First-principles data

ωB97X-D3(BJ) run on transition state of the gas-phase ligand exchange Ni(CH2CHCH2)Cp + GeH4 → NiHCp + GeH3CH2CHCH2, triplet PES finished: Ge···C separation in the nascent bond = 2.21 Å, MBO of the forming Ge–C bond = 0.62